| crystal | space group | method | energy of formation [eV per atom] |
|---|---|---|---|
| Ba8Fe7GaSi4O28 | P2 | r²SCAN+U | -2.66 |
| YTh2H6 | P-62m | r2SCAN meta-GGA | -0.44 |